Calculated properties

low-cristobalite SiO2(101) (single-silanol coverage: 4.9 nm⁻²), band of the Si-O stretch of OH bonded to Si (2 modes per cell) at the reacting site before the step O-Ru(EtCp)* + N2H4 → O-Ru(NHNH2)* + EtCpH (earlier: Ru(EtCp)(dmpd) binds at O-H and loses dmpd as Hdmpd; dmpd = 2,4-dimethylpentadienyl), slab model with a cell area of 1.6 nm² by DFT (PBEsol) (remark: not checked against measurements; another conformer than in r2SCAN+rVV10; rough, from few k-points) -> IR intensity per cell summed over both in-plane directions 360 km/mol